Simulation summary

When CsAsO3 [Pma2] is calculated with r2SCAN, the ΔEf is -1.63 eV atom⁻¹.
We ran r2SCAN on YThSbP [R3m] and found that its ΔEf is -1.50 eV atom⁻¹.
When Li2HgBr4 [Pc] is calculated with PBEsol, the ΔEf is -1.06 eV atom⁻¹.
We ran PBEsol on LiBCl4 [I-4] and found that its ΔEf is -1.29 eV atom⁻¹.
We ran r²SCAN+D4 on BiCO2I3 [P4mm] and found that its ΔEf is -0.77 eV atom⁻¹.
We ran r2SCAN on LaMgSnH (lanthanum magnesium tin hydride) [P4/nmm] and found that its ΔEf is -0.73 eV atom⁻¹.
When AcTe2S [Cmcm] is calculated with r²SCAN+rVV10, the ΔEf is -1.53 eV atom⁻¹.
When LiInS2 (lithium indium sulfide) [Pmc21] is calculated with HSE06+D3, the ΔEf is -1.10 eV atom⁻¹.
When Li2SrGe2 [I4/mmm] is calculated with PBEsol, the ΔEf is -0.47 eV atom⁻¹.
When AsSeI [P212121] is calculated with r²SCAN+rVV10, the ΔEf is -0.18 eV atom⁻¹.
When intermetallic ThPaPt2 [P21/c] is calculated with r2SCAN, the ΔEf is -1.10 eV atom⁻¹.
We ran r2SCAN on ZrFeSi (zirconium iron silicide) [Pnma] and found that its ΔEf is -0.70 eV atom⁻¹.
When ZrBr2 (zirconium bromide) [P63/mmc] is calculated with r²SCAN+rVV10, the ΔEf is -1.52 eV atom⁻¹. Experimentally, ZrBr2 (phase not stated) has a formation enthalpy of -96.7 kcal/mol, or -1.4 eV/atom (298 K).
When NaAu2As2 (sodium gold arsenide) [Cmcm] is calculated with r2SCAN, the ΔEf is -0.15 eV atom⁻¹.
When PdBiPo [P213] is calculated with r²SCAN+rVV10, the ΔEf is -0.27 eV atom⁻¹.
We ran r²SCAN+rVV10 on alpha-quartz BeF2 [P3121] and found that its ΔEf is -3.52 eV atom⁻¹. Experiment gives it a formation enthalpy of -1026.8 kJ/mol (quartz type, 298 K).
We ran r2SCAN on CaTcRuP2 (calcium technetium ruthenium phosphide) [I-4m2] and found that its ΔEf is -0.95 eV atom⁻¹.
We ran r2SCAN on Sr2YNbO6 [P21/c] and found that its ΔEf is -3.39 eV atom⁻¹.
When PbPtF8 (lead platinum fluoride) [C2] is calculated with r²SCAN+rVV10, the ΔEf is -1.75 eV atom⁻¹.
We ran r²SCAN+rVV10 on BaAuSb [P63/mmc] and found that its ΔEf is -1.06 eV atom⁻¹.
We ran r2SCAN on In6S7 (indium sulfide) [P21/m] and found that its ΔEf is -0.71 eV atom⁻¹.
When AgIn2PS2 [I-4m2] is calculated with r²SCAN+rVV10, the ΔEf is -0.47 eV atom⁻¹.
We ran r2SCAN on SrCa3N4 (strontium calcium nitride) [Cm] and found that its ΔEf is -0.81 eV atom⁻¹.
We ran r2SCAN on CeCo12B6 (cerium cobalt boride) [R-3m] and found that its ΔEf is -0.26 eV atom⁻¹.